Computed values

formula & space group & system & theory & result \\
\hline
Ba$_2$Fe$_2$Zn$_2$GeAs$_3$ & Pm, monoclinic & - & r2SCAN & shear modulus of elasticity 28 GPa; Young's modulus (Y) 73 GPa \\
CaC$_2$-III & C2/m, monoclinic & - & r2SCAN & shear modulus of elasticity 15 GPa; Young's modulus (Y) 42 GPa \\
Nb$_3$Cr$_2$In & Pm, monoclinic & - & r2SCAN & mean atomic volume 17.2 Å^3/atom \\
Mn$_2$CuAl & P4/mmm, tetragonal & (1 0 2) facet & r2SCAN & specific surface energy 1.47 J m-2 \\